Calculated properties

Task: estimate the r²SCAN result for MoPd2Cu (#123).
Answer: calculated band gap 0.00 eV

Task: estimate the HSE result for PdU2S4 (#43).
Answer: calculated band gap 1.03 eV

Task: estimate the HSE result for Ba2PuHfO6 (#148).
Answer: calculated band gap 3.76 eV

Q: What does HSE give for AcIrF7 (#4)?
A: The calculated band gap is 2.22 eV.